DFT results

crystal; space group; system; method; result
La₃NiRh₃Ge₄; #71; random alloy; r²SCAN; "mean Ni–Ge NN distance 2.39 Å; mean Rh–Ge NN distance 2.49 Å"
GaSeS (50% S); #194; random alloy; r2SCAN+rVV10; "mean Ga–Se NN distance 2.45 Å; mean Ga–S NN distance 2.34 Å"
Si0.109Ge0.891; Fd-3m; random alloy; r²SCAN; "average NN distance d(Si–Si) 2.38 Å; mean Si–Ge NN distance 2.41 Å; average NN distance d(Ge–Ge) 2.45 Å"
Sb0.25Bi0.75; R-3m; random alloy; r2SCAN+rVV10; "average NN distance d(Sb–Sb) 2.91 Å; mean Sb–Bi NN distance 2.99 Å; average NN distance d(Bi–Bi) 3.07 Å"
YV0.75Mn0.25O3; Pnma; random alloy; r2SCAN+U; "mean V–O NN distance 2.01 Å; mean Mn–O NN distance 2.08 Å"
Ca₀.₈₇₅Sr₀.₁₂₅V₄O₉; #85; random alloy; r2SCAN+U; "mean Ca–O NN distance 2.44 Å; mean Sr–O NN distance 2.54 Å"
Zn₀.₉₃₃Pd₀.₀₆₇S; #216; random alloy; r²SCAN; "mean Zn–S NN distance 2.33 Å; mean Pd–S NN distance 2.41 Å"
In₀.₅Ca₀.₅Te; #225; random alloy; r2SCAN+rVV10; "mean In–Te NN distance 3.14 Å; mean Ca–Te NN distance 3.16 Å"
V1.75Al0.25O3; C2/c; random alloy; r2SCAN+U; "mean V–O NN distance 2.02 Å; mean Al–O NN distance 1.95 Å"
Lu₀.₁₂₅Bi₀.₈₇₅VO₄; #141; random alloy; r²SCAN; "mean Lu–O NN distance 2.35 Å; mean Bi–O NN distance 2.44 Å"
Ca(V₀.₂₅Rh₀.₇₅)₂O₄; #62; random alloy; r2SCAN+U; "mean V–O NN distance 2.03 Å; mean Rh–O NN distance 2.06 Å"
InGaSe (75% In); #160; random alloy; r2SCAN+rVV10; "average NN distance d(In–In) 2.77 Å; mean In–Ga NN distance 2.63 Å; mean In–Se NN distance 2.64 Å; average NN distance d(Ga–Ga) 2.48 Å; mean Ga–Se NN distance 2.47 Å"